First-principles data

## a Si dangling bond (backed by three O) near the interface of SiO2 on Si(001) (model 3), 3.6 Å into the amorphous SiO2 from interface 2, total charge 0, reaction: Si-H + HF → Si-F + H2
r²SCAN results
remark: one path at one site in one model; not checked against measurements
energy of the initial state with respect to a lone neutral passivated site and a free HF molecule: -0.45 eV
energy of the final state with respect to the neutral passivated site alone and a free HF molecule: -1.41 eV
reaction energy from isolated reactants to isolated products: -1.48 eV

## wurtzite zinc oxide [P63mc], N incorporated on the O sublattice, net spin 1 μB at charge 0 and 0 μB at charge -1
HISS results
remark: this level is far from its measurements; such barriers missed their lab check, and real ones can be far lower
classical barrier to electron trapping by the defect in charge state 0, from configuration-coordinate curves: 0.05 eV
Eb (Marcus), electron capture, q = 0: 0.08 eV
Eb (Marcus), hole capture, q = -1: 0.31 eV

## amorphous Al2O3 with 7.2 OH/nm², reaction [C4H7O2]* + MoO2Cl2 → Cl* + [C4H7O2]MoO2Cl* at a full inhibitor layer of butanoic acid (bound by nPrCOOH + OH* → C4H7O2* + H2O; 4.5 per nm²), 1.11 nm² cell
optB88-vdW//r2SCAN+rVV10 results
remark: not checked against measurements; in the adsorbed product the ligand only bridges to the surface; one patch of a glass that a learned potential made; the slab has a lower form
ΔEr for forming the adsorbed products from the non-interacting reactants: 0.40 eV

## Si(100)-(2×1):Cl with Cl–Si–Si–Cl dimers, In atom (in C2H6In; bonded to 2 C, and to Cl of the surface) of reacted InMe3 (split into C2H6ClIn (with Cl from the slab, with no bond to the surface) and CH3 (on Si)), coverage 0.85 per nm²
PBEsol ΔSCF on r2SCAN+rVV10 geometries results
remark: its lab check passed, but had no case like this; its calibration, in a metal, may not carry over; other products may be lower
In 3d5/2 core ionization energy (relative to the vacuum level of the surface with no adsorbate, calibrated using one experimental peak): 450.31 eV

## elementary step C2H5* → CH3* + CH2* on Al-terminated γ-phase TiAl(110)
harmonic transition-state theory on optB88-vdW//rev-vdW-DF2 results
remark: the same calculation in rev-vdW-DF2 missed its lab check on barriers
base-10 logarithm of the forward reaction rate constant in s⁻¹ at 200 °C: 0.0
base-10 logarithm of the forward reaction rate constant in s⁻¹ at 300 °C: 2.2
base-10 logarithm of the forward reaction rate constant in s⁻¹ at 400 °C: 3.7

## saddle-point configuration for an inward O hop at the Rh(100) surface, the most weakly bound atom of an adsorbed layer of 10.4 O atoms/nm² (6 per cell), with the others left on the surface, between its most stable site on the surface and that up to 2.15 Å deep
rev-vdW-DF2 results
remark: the layer reconstructs the surface, and other reconstructions may be lower
Δz of O from the topmost clean-surface atoms (positive outward): 0.27 Å
closest oxygen–rhodium contact distance: 1.90 Å
shortest distance from this oxygen atom to another oxygen atom of the layer: 2.52 Å
O Bader charge: -0.85 e

## gaseous CrI, name: chromium monoiodide
ωB97X-D3(BJ) results
Hirshfeld atomic charge of Cr: 0.35 e
Hirshfeld atomic charge of I: -0.35 e
Hirshfeld spin on Cr: 4.92
Hirshfeld spin on I: 0.08

## wurtzite AlN with 16.7% B on the cation sublattice, the B atoms filling neighboring basal planes in turn, stress-free, Al40B8N48 cell, single domain
GGA-PBEsol results
remark: not checked against measurements
piezoelectric stress coefficient e33: 1.69 C m⁻²
piezoelectric stress coefficient e31: -0.43 C m⁻²
piezoelectric stress coefficient e15: -0.37 C m⁻²
e31,f piezoelectric coefficient of a substrate-clamped film: -0.94 C m⁻²

## NaCl-type MgO, (111) film clamped to the lattice of NbN, space group R-3m
r2SCAN+rVV10 results
remark: not checked against measurements
mean magnesium–ligand distance: 2.154 Å
minimum bond length around Mg: 2.154 Å
ECoN(Mg): 6
maximum displacement d_max of Mg from its ideal site: 0.00 Å
maximum displacement d_max of O from its ideal site: 0.00 Å

## an extra Na atom in amorphous La2O3, charge +1, mean over cells
HSE06 on r2SCAN geometries results
remark: not checked against measurements; a learned potential made the glass; a lower path may be missing
energy barrier to migrate 10 Å from the most stable site: 2.72 eV

## Sn(NMe2)4 adsorbed on hydroxylated monoclinic HfO2(-111), with 2.3 terminal OH and 2.3 bridging OH per nm², coverage 0.76 per nm², reacted: SnC8H25N4 (with H from the surface, on Hf and O)
rev-vdW-DF2//r2SCAN+rVV10 results
remark: not checked against measurements; other products may be lower
adsorption energy with surface reaction, referenced to the gas-phase molecule (exothermic negative): -2.23 eV

## adsorbed H2S on fluorinated bixbyite-phase Y2O3(111) with a bridging F density of 3.1 nm⁻², coverage 0.52 per nm², reacted: split into SH (on Y) and H (on O), 1 S-H bond opened
r2SCAN+rVV10 results
remark: not checked against measurements; other products may be lower
adsorption energy with surface reaction, referenced to the gas-phase molecule (exothermic negative): -1.90 eV